Calculated properties

## MgNi3C in Pm-3m, (110) surface, ending in half a plane of Ni over MgNiC
r²SCAN results
surface energy σ: 2.08 J/m^2

## LaAgW2O8 in C2/m, (11-1) surface, ending in O over O, from the bulk band edges
r²SCAN results
IP: 7.58 eV